First-principles data

According to DFT-PBEsol, A15 Ti3Ir (Pm-3n) (+1% uniaxial strain along [001]) has a DOS within ~0.2 eV of E_F of 1.341 states/eV per atom, a total energy per atom referenced to zero strain of 0.234 meV per atom and a σ (uniaxial, tension positive) of 0.586 GPa. At the OFR2 level, SbAlO3 (Cm) (on the lattice of SbGaO3) shows a directionally averaged hole effective mass (harmonic mean) of 1.425 mₑ. At the optPBE-vdW level, Li2InBS4 (I-4) shows a computed minimum direct band gap of 2.880 eV. At the DFT-PBEsol level, PtMnSi2 (P21) shows a mean distance between the platinum site and the 13 closest atoms of 2.707 angstrom. According to DFT-r2SCAN, ScHf3Ge4Sb4 (Pmm2) has a DOS within ~0.4 eV of E_F of 0.389 states/eV per atom and an energy per atom referenced to the I4mm atomic arrangement of 1.488 meV per atom. According to LDA (VWN), Ca2Ba2Sb2Se (I4/mmm) has a directionally averaged hole effective mass (harmonic mean) of 0.403 mₑ. At the SCAN level, PbSi3C2Ge2 (Cm) (under an applied pressure of 1.5 GPa) shows a DOS within ~0.2 eV of E_F of 0.240 states/eV per atom. At the DFT-r2SCAN level, a sheet of Pb2SeTe (on the lattice of Sn2SeTe) shows a CBM effective mass of 0.19 mₑ. According to PET-OMat-S (machine-learned potential), Bi2ScZr3La4Sb2 (C2) has an average volume per atom of 29.0 Å³/atom. At the DFT (LDA) level, CuAg9 (C2/m) (under an applied pressure of 16 GPa) shows a DOS within ~0.2 eV of E_F of 0.234 states/eV per atom. At the DFT-PBEsol level, Co3Ir (P-6m2) (remark: not the ground state) shows a density ρ of 13.21 g/cm³, a mean nearest-neighbour distance of 2.464 angstrom, a lattice parameter a of 2.582 angstrom, a lattice constant c of 8.032 angstrom and a mean distance between the iridium site and the 12 closest atoms of 2.579 angstrom. According to PET-OMat-S (machine-learned potential), Cd3PCl3 (Pm) has a VRH shear modulus G of 7.15 GPa, a Young's modulus (Voigt–Reuss–Hill average) of 18.97 GPa, a ν (Hill average) of 0.326, a polycrystalline longitudinal elastic wave velocity v_l of 2.820 km s⁻¹, a transverse sound velocity v_t of the polycrystalline aggregate of 1.434 km s⁻¹ and a θ_D from elastic constants of 150.2 K. According to MS-PBEl, PtRh2Zr3 (P4/mmm) has an enthalpy of formation of -0.85 eV/atom. According to DFT-HSE06, Bi3Rh4Ti4As (P-43m) has an enthalpy of formation of -0.82 eV/atom. According to DFT-PBEsol, InHgPS (R3m) has a VRH shear modulus G of 24.50 GPa, a Young's modulus (Voigt–Reuss–Hill average) of 65.03 GPa, an elastic stiffness constant C11 of 98.81 GPa, an elastic stiffness constant C12 of 43.32 GPa, an elastic stiffness constant C13 of 41.52 GPa and an elastic stiffness constant C33 of 114.9 GPa. At the GLLB-SC level, Ga6PAs5 (C2) shows a directionally averaged hole effective mass (harmonic mean) of 0.128 mₑ. At the DFT-r2SCAN level, NiHf4Ta5 (P4/mmm) shows an average volume per atom of 18.9 Å³/atom. At the r2SCAN+rVV10 level, PbSe (Cmcm) (using the PbS cell parameters) shows a mean nearest-neighbour distance of 2.812 angstrom and a mean distance between the selenium site and the 5 closest atoms of 2.943 angstrom. According to DFT (LDA), MoV2WSe8 (Cm) has a DOS within ~0.4 eV of E_F of 0.434 states/eV per atom. At the DFT-r2SCAN level, AuCu5Co4Hf6 (Amm2) (under an applied pressure of 16 GPa) shows a lattice parameter a of 6.185 angstrom, a lattice parameter b of 11.34 angstrom, a lattice constant c of 6.473 angstrom, a density ρ of 13.32 g/cm³, a mean nearest-neighbour distance of 2.492 angstrom and a shortest bond length from Cu to its first coordination sphere of 2.484 angstrom. According to r2SCAN+D3(BJ), Si2HCl5 (P21/c) (under an applied pressure of 1 GPa) (remark: without LO-TO splitting) has a highest optical phonon frequency at Γ of 2298 1/cm. According to HSEsol, AlInIr2Ti2Mg2 (P-4m2) (+1% isotropic strain within the (001) plane) has a computed energy gap of 1.26 eV. According to DFT-PBEsol, MgCo6GaC2 (Fm-3m) (-1.5% uniaxial strain along [111]) has a DOS within ~0.2 eV of E_F of 0.725 states/eV per atom, a degree of spin polarisation around E_F of -27.64 %, a highest spin moment of any atom of 0.170 μB, a total energy per atom referenced to zero strain of 1.904 meV per atom and a σ (uniaxial, tension positive) of -3.938 GPa. According to HSE06+BSE, TiCaO3 (P4/mbm) has a median photon energy hν for optical transitions of 6.064 eV.